DFT results

HF$_{2}$⁻-induced Si–O bond scission in Si(CH$_{3}$)$_{2}$(OH)–OSiH$_{3}$ (low-k OSG cluster model) in aqueous solution, extra explicit waters: 3, etchant: 1 M, mechanism: associative; PBE0-D3(BJ)/SMD//B3LYP-D4 (remark: this method missed its lab check); activation free energy at 25 °C (largest rise from the reactants or any earlier minimum): 74.8 kJ/mol; lg(k/s⁻¹) per bond from Eyring theory at 25 °C and c(etchant) = 1 mol/L: -0.3
otherwise clean GaN(11-20), reaction OH* → O* + H* (decomposition of an adsorbed fragment; the group's H moves to a surface N atom that is three or more bonds from its site, and its O atom bonds to a surface Ga atom that is two bonds from its site) at two bonded surface atoms (Ga-OH and N-H), 1.14 nm² cell; transition-state theory on r2SCAN+rVV10 (remark: this method missed its lab check on barriers); log10 of the rate constant of crossing the barrier in s⁻¹ (from the start of the path, 700 °C): 5.8; log10 of the rate constant of crossing the barrier in s⁻¹ (from the start of the path, 900 °C): 7.0; log10 of the rate constant of crossing the barrier in s⁻¹ (from the start of the path, 1100 °C): 7.8
H$_{2}$O$_{2}$/(2×1)-O/Mo(110) with half a monolayer of threefold-site O, adsorbed as the whole molecule, 0.89 per square nanometre; RPBE (remark: at best metastable, as a reacted form is lower in r2SCAN+rVV10); shortest O-Mo bond length between adsorbate and surface: 2.46 Å
clean TiN(100), reaction Ru(C6H6)(chd) → Ru(chd)* + C6H6* (Ru(C6H6)(chd) = (benzene)(1,3-cyclohexadiene)ruthenium) at a full inhibitor layer of aniline (bound by aniline → C6H6N* + ½ H2; 4.5 per nm²), less one molecule per cell,, surface cell area 1.78 nm², p = 10 Pa; transition-state theory on r2SCAN+rVV10 (remark: not checked against measurements; from a constrained structure, not a true saddle; its electronic state is in doubt; with estimated vibrations); log₁₀ of the Arrhenius prefactor for the surface reaction starting from the adsorbed state, in s⁻¹, at 250 °C: 13.0; log10(k/s⁻¹) from the adsorbed state at 250 °C: -17.5
Si$_{3}$Ge (space group P-4m2) with 4.17% of the Si atoms replaced by As (1.5×10²¹ cm⁻³), ordered alloy, periodic array of neutral dopants, site beside 2 Si and 2 Ge, at the undoped r2SCAN lattice, site symmetry mm2, no spin-orbit coupling; LAK on r2SCAN geometries (remark: the same calculation in HSE06 missed its lab check; another form is close in energy, and other methods may prefer it); theoretical bandgap shift of the undoped host with the same number of added electrons and a uniform compensating background: 0.001 eV
a-InZnO (In:Zn = 1:5), Zn atom (bonded to 4 O at 1.93 to 2.01 Å) (the lower in coupling of 2 such), quenched structure 1, no defects; r2SCAN meta-GGA (remark: such values missed their lab check; a learned potential made the glass); ⁶⁷Zn quadrupole coupling C_Q (eQV_zz/h): -19.2 MHz; quadrupolar asymmetry parameter η$_{Q}$: 0.74
Cu2O(100) with 5.6 bridging OH per nm² (a model of copper's native oxide), reaction O-H* + Ru(tmm)(CO)3 → O-Ru(CO)3(tmm·H)* (Ru(tmm)(CO)3 = tricarbonyl(trimethylenemethane)ruthenium), 1.43 nm² cell, gas at 10 Pa; transition-state theory on optB88-vdW//r2SCAN+rVV10 (remark: r2SCAN+rVV10 missed its lab check on sticking probabilities; with estimated vibrations); E$_{a}$(from adsorbed state, 250 °C) in the Arrhenius rate law: 0.87 eV; log10(k/s⁻¹) from the adsorbed state at 250 °C: 3.9; decadic logarithm of the reverse reaction rate constant, k in s⁻¹, at 250 °C: 7.0; log10 of the forward turnover frequency in s⁻¹ at 250 °C, neglecting the reverse reaction: -2.7
a-InZnO (In:Zn = 1:2), O atom (neighbours Zn at 1.95 Å (which has 4 O), Zn at 2.12 Å (5 O), In at 2.16 Å (5 O), In at 2.17 Å (5 O); 3.87 Å from the defect) at interstitial H (charge -1; as H on metal; nearest metals Zn at 1.6 Å, In at 2.0 Å, Zn at 2.3 Å, Zn at 2.8 Å and In at 3.3 Å); r2SCAN meta-GGA (remark: such values missed their lab check; a learned potential made the glass; usually not the lowest form at this charge); nuclear quadrupole coupling constant C_Q of ¹⁷O: 1.87 MHz; quadrupolar asymmetry parameter η$_{Q}$: 0.38
Ag (metallic silver) (Fm$\bar{3}$m), O interstitial defect, energetically preferred site, O with 6 neighboring Ag; r2SCAN meta-GGA; smallest ħω of the three localized O modes in a rigid host lattice: 41 meV; energy quantum of the second-highest of the three localised oxygen vibrations with the host held fixed: 41 meV; energy of the highest of the three local vibrational modes of O in a frozen host lattice: 41 meV
Si(100)-2×1 surface saturated with H–Si–Si–OH dimers, all oriented the same way within a row, In atom (bonded to 3 C, and to O of the surface) of intact adsorbed InMe3, surface coverage 0.85 nm⁻²; HSE06 ΔSCF on r2SCAN+rVV10 geometries (remark: its lab check passed, but had no case like this; its calibration, in a metal, may not carry over); In 3d5/2 XPS binding energy referred to the vacuum level of the surface before adsorption and calibrated to a single measured peak: 448.42 eV
a free-standing (001) film of 6 cation layers cut from polar orthorhombic (Pca21) ZrO2, polar axis c, with 1 × (F⁻ added on the positive face and H⁺ added on the negative face) per 27 Å² cell; one-shot HSE06 on r2SCAN+rVV10 orbitals and geometries (remark: not checked against measurements); surface energy per unit area (mean of both faces, relative to the crystal and free HF at 0 K): 1.08 J m⁻²; energy with respect to the bulk monoclinic (P21/c) phase and isolated HF at 0 K: 361.1 meV per cation; bulk energy of the parent phase with respect to monoclinic P21/c bulk: 62.4 meV per cation
pristine (100) facet of Cu, ordered monolayer of the carboxylic acid C9H18O2 (R-COOH → RCOO* + ½ H2, R = octyl), molecular coverage 3.94 nm⁻², 1 per periodic cell; optB88-vdW on rev-vdW-DF2 geometries (remark: this kind of calculation missed its lab check; such changes were mostly too negative; noisy by about 0.05 eV); coating-induced work function change: -0.78 eV